First-principles data

| Compound | Symmetry | Case | Theory | Result |
|---|---|---|---|---|
| 2H-niobium diselenide | - | - | r2SCAN+D3(BJ) | density of states within about 0.4 eV of the Fermi level 0.712 states/eV per atom |
| cubic Mg6 N1 Si2 | Fm-3m | Co_Mg, 1/48 substitution | DFT-LDA | density of states within about 0.4 eV of the Fermi level 0.376 states/eV per atom; spin polarisation near the Fermi level -1.58 %; net spin moment of the cell 0.689 μB; largest spin moment on one atom 0.547 μB |